First-principles data

r²SCAN+rVV10 run on a 3-atom Mn cluster on monolayer h-BN, lowest form found, unreacted with the surface (remark: this method missed its lab check) finished: energy gain per atom on clustering of isolated adatoms (positive if clustering is favorable) = 0.69 eV, energy cost of splitting off one atom as an isolated adatom = 1.34 eV, per-atom atomization energy of the supported cluster, to free atoms and the bare surface = 0.85 eV
DFT (PBEsol) run on a 4-atom Rh cluster on monolayer MoTe2, lowest form found, unreacted with the surface (remark: the same calculation in r2SCAN+rVV10 missed its lab check; the flat form isn't level) finished: energy gain per atom on clustering of isolated adatoms (positive if clustering is favorable) = 0.65 eV, excess energy per atom relative to the bulk metal = 2.10 eV, per-atom atomization energy of the supported cluster, to free atoms and the bare surface = 4.58 eV, energy cost of dividing into two surface-bound clusters with 2 and 2 atoms = -0.35 eV
r²SCAN+rVV10 run on a 2-atom Ru cluster on α-cristobalite SiO2(101) with 4.9 single silanols per nm², lowest form found, unreacted with the surface (remark: this method missed its lab check; may include a change of the surface itself; rests on an intact structure that is metastable against reacting with the surface) finished: energy gain per atom on clustering of isolated adatoms (positive if clustering is favorable) = 1.28 eV, energy cost of splitting off one atom as an isolated adatom = 2.55 eV
r²SCAN+rVV10 run on adsorbed Ti2 cluster on otherwise adsorbate-free wurtzite ZnO(10-10), most stable isomer identified, with any surface reaction (remark: this method missed its lab check; may include a change of the surface itself; it reacts with the surface, and a lower structure may well be missing) finished: energy gain per atom on clustering of isolated adatoms (positive if clustering is favorable) = 0.51 eV, excess energy per atom relative to the bulk metal = -2.33 eV, per-atom atomization energy of the supported cluster, to free atoms and the bare surface = 7.21 eV
r²SCAN+rVV10 run on Ir_4 cluster adsorbed on Ir(111), lowest-energy isomer identified, without surface reaction (remark: this method missed its lab check; a larger cell may hold a lower, longer shape) finished: energy gain per atom on clustering of isolated adatoms (positive if clustering is favorable) = 0.74 eV, energy cost of splitting off one atom as an isolated adatom = 1.00 eV, excess energy per atom relative to the bulk metal = 1.42 eV, per-atom atomization energy of the supported cluster, to free atoms and the bare surface = 6.16 eV, energy cost of dividing into two surface-bound clusters with 2 and 2 atoms = 1.42 eV
DFT (PBEsol) run on a 2-atom Ti cluster on bare cubic TaN(100), distorted, lowest form found, unreacted with the surface (remark: the same calculation in r2SCAN+rVV10 missed its lab check; rests on an intact structure that is metastable against reacting with the surface; a soft, vacancy-free slab, unlike the real crystal) finished: energy gain per atom on clustering of isolated adatoms (positive if clustering is favorable) = 0.63 eV, energy cost of splitting off one atom as an isolated adatom = 1.25 eV, excess energy per atom relative to the bulk metal = 0.93 eV, per-atom atomization energy of the supported cluster, to free atoms and the bare surface = 4.89 eV
RPBE run on ruthenium cluster (n = 2) on a bare TiN(100) substrate, lowest-energy isomer identified, without surface reaction (remark: the same calculation in r2SCAN+rVV10 missed its lab check) finished: energy gain per atom on clustering of isolated adatoms (positive if clustering is favorable) = 0.47 eV, energy cost of splitting off one atom as an isolated adatom = 0.93 eV, excess energy per atom relative to the bulk metal = 2.37 eV, per-atom atomization energy of the supported cluster, to free atoms and the bare surface = 3.61 eV
rev-vdW-DF2 run on Au_4/β-Si₃N₄(0001) (bare surface), lowest-energy isomer identified, without surface reaction (remark: the same calculation in r2SCAN+rVV10 missed its lab check; the surface is metastable, as it has a lower form; the flat form isn't level) finished: energy gain per atom on clustering of isolated adatoms (positive if clustering is favorable) = 0.59 eV, energy cost of splitting off one atom as an isolated adatom = 0.56 eV, excess energy per atom relative to the bulk metal = 0.31 eV, per-atom atomization energy of the supported cluster, to free atoms and the bare surface = 3.06 eV, energy cost of dividing into two surface-bound clusters with 2 and 2 atoms = 0.34 eV
RPBE run on ruthenium cluster (n = 3) on a bare IrO₂(110) substrate, lowest-energy isomer identified, without surface reaction (remark: the same calculation in r2SCAN+rVV10 missed its lab check; may include a change of the surface itself; the thin slab distorts) finished: energy gain per atom on clustering of isolated adatoms (positive if clustering is favorable) = 0.86 eV, energy cost of splitting off one atom as an isolated adatom = 0.76 eV
r²SCAN+rVV10 run on 4-atom Cu cluster on bare bixbyite In2O3(111), lowest-energy isomer identified, without surface reaction (remark: this method missed its lab check) finished: energy gain per atom on clustering of isolated adatoms (positive if clustering is favorable) = 0.16 eV, energy cost of splitting off one atom as an isolated adatom = 0.32 eV, excess energy per atom relative to the bulk metal = 1.12 eV, per-atom atomization energy of the supported cluster, to free atoms and the bare surface = 3.02 eV
rev-vdW-DF2 run on Ir_2 supported on CH₃-passivated Si(111), every top-layer Si atom capped by a single CH₃, lowest-energy isomer identified, without surface reaction (remark: the same calculation in r2SCAN+rVV10 missed its lab check; may include a change of the surface itself; an atom lies within the surface; includes the cost of raising sunken adatoms to the surface; rests on an intact structure that is metastable against reacting with the surface) finished: energy gain per atom on clustering of isolated adatoms (positive if clustering is favorable) = -1.12 eV, energy cost of splitting off one atom as an isolated adatom = -2.23 eV
rev-vdW-DF2 run on a 2-atom Ta cluster on bare GaN(10-10), lowest form found, unreacted with the surface (remark: the same calculation in r2SCAN+rVV10 missed its lab check; rests on an intact structure that is metastable against reacting with the surface; a cluster reacted with the surface in this method) finished: energy gain per atom on clustering of isolated adatoms (positive if clustering is favorable) = -0.38 eV, energy cost of splitting off one atom as an isolated adatom = -0.75 eV, excess energy per atom relative to the bulk metal = 2.35 eV, per-atom atomization energy of the supported cluster, to free atoms and the bare surface = 5.90 eV
r²SCAN+rVV10 run on adsorbed aluminum cluster of 6 atoms on clean monoclinic HfO₂(-111), lowest-energy isomer identified, without surface reaction (remark: this method missed its lab check; rests on an intact structure that is metastable against reacting with the surface) finished: energy gain per atom on clustering of isolated adatoms (positive if clustering is favorable) = 0.60 eV, energy cost of splitting off one atom as an isolated adatom = 0.91 eV
DFT (PBEsol) run on supported Al_6 cluster on a graphene sheet, lowest-energy isomer identified, without surface reaction (remark: the same calculation in r2SCAN+rVV10 missed its lab check) finished: energy gain per atom on clustering of isolated adatoms (positive if clustering is favorable) = 0.97 eV, excess energy per atom relative to the bulk metal = 1.57 eV, per-atom atomization energy of the supported cluster, to free atoms and the bare surface = 2.23 eV, energy cost of dividing into two surface-bound clusters with 4 and 2 atoms = 3.67 eV, energy cost of dividing into two surface-bound clusters with 3 and 3 atoms = 3.85 eV
r²SCAN+rVV10 run on a 3-atom Ru cluster on bare AlN(10-10), lowest form found, unreacted with the surface (remark: this method missed its lab check; the flat form isn't level) finished: energy gain per atom on clustering of isolated adatoms (positive if clustering is favorable) = 1.11 eV, energy cost of splitting off one atom as an isolated adatom = 1.36 eV, excess energy per atom relative to the bulk metal = 2.52 eV, per-atom atomization energy of the supported cluster, to free atoms and the bare surface = 4.15 eV
DFT (PBEsol) run on 2-atom W cluster on the Cu(111) surface, lowest-energy isomer identified, without surface reaction (remark: the same calculation in r2SCAN+rVV10 missed its lab check) finished: energy gain per atom on clustering of isolated adatoms (positive if clustering is favorable) = 1.92 eV, energy cost of splitting off one atom as an isolated adatom = 3.84 eV, excess energy per atom relative to the bulk metal = 3.65 eV, per-atom atomization energy of the supported cluster, to free atoms and the bare surface = 5.49 eV
DFT (PBEsol) run on a 2-atom Pt cluster on bare ZrN(100), lowest form found, unreacted with the surface (remark: the same calculation in r2SCAN+rVV10 missed its lab check) finished: energy gain per atom on clustering of isolated adatoms (positive if clustering is favorable) = 0.15 eV, energy cost of splitting off one atom as an isolated adatom = 0.30 eV, excess energy per atom relative to the bulk metal = 1.07 eV
rev-vdW-DF2 run on Rh cluster of 2 atoms on the hydroxylated α-Al₂O₃(0001) surface, with 15.3 bridging OH per nm², lowest-energy isomer identified, without surface reaction (remark: the same calculation in r2SCAN+rVV10 missed its lab check) finished: energy gain per atom on clustering of isolated adatoms (positive if clustering is favorable) = 0.99 eV, energy cost of splitting off one atom as an isolated adatom = 1.98 eV, excess energy per atom relative to the bulk metal = 3.75 eV, per-atom atomization energy of the supported cluster, to free atoms and the bare surface = 2.36 eV
rev-vdW-DF2 run on a 2-atom Ru cluster on bare α-MoO3(010), lowest form found, unreacted with the surface (remark: the same calculation in r2SCAN+rVV10 missed its lab check) finished: energy gain per atom on clustering of isolated adatoms (positive if clustering is favorable) = 0.75 eV, energy cost of splitting off one atom as an isolated adatom = 1.51 eV, excess energy per atom relative to the bulk metal = 2.21 eV, per-atom atomization energy of the supported cluster, to free atoms and the bare surface = 4.95 eV
r²SCAN+rVV10 run on Sn_n (n = 3) on O-precovered Ru(0001) (¼ ML O in hcp hollows, 2×2 periodicity), lowest-energy isomer identified, without surface reaction (remark: this method missed its lab check; the slab's magnetism may be an artefact) finished: energy gain per atom on clustering of isolated adatoms (positive if clustering is favorable) = 0.11 eV, energy cost of splitting off one atom as an isolated adatom = 0.40 eV, per-atom atomization energy of the supported cluster, to free atoms and the bare surface = 4.37 eV
DFT (PBEsol) run on a 6-atom Cu cluster on bare RuAl(110), lowest form found, unreacted with the surface (remark: the same calculation in r2SCAN+rVV10 missed its lab check) finished: energy gain per atom on clustering of isolated adatoms (positive if clustering is favorable) = 0.37 eV, energy cost of splitting off one atom as an isolated adatom = 0.56 eV, excess energy per atom relative to the bulk metal = 0.20 eV, per-atom atomization energy of the supported cluster, to free atoms and the bare surface = 3.87 eV, energy cost of dividing into two surface-bound clusters with 4 and 2 atoms = 0.81 eV, energy cost of dividing into two surface-bound clusters with 3 and 3 atoms = 1.01 eV
r²SCAN+rVV10 run on a 4-atom In cluster on W(110), lowest form found, unreacted with the surface (remark: this method missed its lab check) finished: energy gain per atom on clustering of isolated adatoms (positive if clustering is favorable) = 0.22 eV, energy cost of splitting off one atom as an isolated adatom = 0.39 eV, per-atom atomization energy of the supported cluster, to free atoms and the bare surface = 3.57 eV, energy cost of dividing into two surface-bound clusters with 2 and 2 atoms = 0.47 eV
rev-vdW-DF2 run on 6-atom copper cluster on an unsupported MoS₂ monolayer with one out of 16 upper-layer S atoms missing, lowest-energy isomer identified, without surface reaction (remark: the same calculation in r2SCAN+rVV10 missed its lab check; each separated part has a vacancy of its own) finished: energy gain per atom on clustering of isolated adatoms (positive if clustering is favorable) = -0.29 eV, energy cost of splitting off one atom as an isolated adatom = -0.12 eV, energy cost of dividing into two surface-bound clusters with 4 and 2 atoms = 0.17 eV, energy cost of dividing into two surface-bound clusters with 3 and 3 atoms = 0.08 eV
rev-vdW-DF2 run on gold cluster (n = 3) on a bare GaAs(110) substrate, lowest-energy isomer identified, without surface reaction (remark: the same calculation in r2SCAN+rVV10 missed its lab check) finished: energy gain per atom on clustering of isolated adatoms (positive if clustering is favorable) = 0.52 eV, energy cost of splitting off one atom as an isolated adatom = 0.65 eV, excess energy per atom relative to the bulk metal = 0.61 eV, per-atom atomization energy of the supported cluster, to free atoms and the bare surface = 2.76 eV
RPBE run on 4-atom Al cluster on the Pt(111) surface, lowest-energy isomer identified, without surface reaction (remark: the same calculation in r2SCAN+rVV10 missed its lab check; a larger cell may hold a lower, longer shape; rests on an intact structure that is metastable against reacting with the surface) finished: energy gain per atom on clustering of isolated adatoms (positive if clustering is favorable) = -0.10 eV, energy cost of splitting off one atom as an isolated adatom = -0.17 eV, excess energy per atom relative to the bulk metal = -1.17 eV, per-atom atomization energy of the supported cluster, to free atoms and the bare surface = 4.33 eV, energy cost of dividing into two surface-bound clusters with 2 and 2 atoms = -0.17 eV
RPBE run on a 4-atom Ir cluster on bare NiAl(110), lowest form found, unreacted with the surface (remark: the same calculation in r2SCAN+rVV10 missed its lab check; a larger cell may hold a lower, longer shape; rests on an intact structure that is metastable against reacting with the surface) finished: energy gain per atom on clustering of isolated adatoms (positive if clustering is favorable) = 0.47 eV, energy cost of splitting off one atom as an isolated adatom = 0.57 eV, excess energy per atom relative to the bulk metal = 1.11 eV, per-atom atomization energy of the supported cluster, to free atoms and the bare surface = 5.42 eV, energy cost of dividing into two surface-bound clusters with 2 and 2 atoms = 1.06 eV
DFT (PBEsol) run on 4-atom In cluster on the Ta(110) surface, lowest-energy isomer identified, without surface reaction (remark: the same calculation in r2SCAN+rVV10 missed its lab check) finished: energy gain per atom on clustering of isolated adatoms (positive if clustering is favorable) = 0.26 eV, energy cost of splitting off one atom as an isolated adatom = 0.39 eV, per-atom atomization energy of the supported cluster, to free atoms and the bare surface = 3.35 eV, energy cost of dividing into two surface-bound clusters with 2 and 2 atoms = 0.56 eV
DFT (PBEsol) run on In_2 cluster adsorbed on bare tetragonal W₂N(001) adopting the β-Mo₂N structure, lowest-energy isomer identified, without surface reaction (remark: the same calculation in r2SCAN+rVV10 missed its lab check; the surface is metastable, as it has a lower form) finished: energy gain per atom on clustering of isolated adatoms (positive if clustering is favorable) = -0.17 eV, energy cost of splitting off one atom as an isolated adatom = -0.33 eV, per-atom atomization energy of the supported cluster, to free atoms and the bare surface = 3.34 eV
RPBE run on adsorbed silver cluster of 4 atoms on the clean W-terminated WC(0001) surface, lowest-energy isomer identified, without surface reaction (remark: the same calculation in r2SCAN+rVV10 missed its lab check; a larger cell may hold a lower, longer shape) finished: energy gain per atom on clustering of isolated adatoms (positive if clustering is favorable) = -0.03 eV, energy cost of splitting off one atom as an isolated adatom = 0.00 eV, excess energy per atom relative to the bulk metal = -0.14 eV, per-atom atomization energy of the supported cluster, to free atoms and the bare surface = 2.15 eV, energy cost of dividing into two surface-bound clusters with 2 and 2 atoms = 0.19 eV
RPBE run on a 2-atom Mo cluster on bare β-Mo2N(001), lowest form found, unreacted with the surface (remark: the same calculation in r2SCAN+rVV10 missed its lab check; rests on an intact structure that is metastable against reacting with the surface) finished: energy gain per atom on clustering of isolated adatoms (positive if clustering is favorable) = 0.45 eV, energy cost of splitting off one atom as an isolated adatom = 0.90 eV, excess energy per atom relative to the bulk metal = 1.92 eV, per-atom atomization energy of the supported cluster, to free atoms and the bare surface = 3.73 eV
RPBE run on a 4-atom Pt cluster on bare TaC(100), lowest form found, unreacted with the surface (remark: the same calculation in r2SCAN+rVV10 missed its lab check) finished: energy gain per atom on clustering of isolated adatoms (positive if clustering is favorable) = 0.41 eV, energy cost of splitting off one atom as an isolated adatom = 0.64 eV, excess energy per atom relative to the bulk metal = 0.26 eV, per-atom atomization energy of the supported cluster, to free atoms and the bare surface = 4.57 eV, energy cost of dividing into two surface-bound clusters with 2 and 2 atoms = 0.67 eV
HSE06+D3(BJ)//r²SCAN+rVV10 run on cluster of 6 Ru atoms on a MoSe₂ monolayer, lowest-energy isomer identified, without surface reaction (remark: the same calculation in r2SCAN+rVV10 missed its lab check; its magnetic state differs between methods) finished: energy gain per atom on clustering of isolated adatoms (positive if clustering is favorable) = 1.11 eV, per-atom atomization energy of the supported cluster, to free atoms and the bare surface = 3.49 eV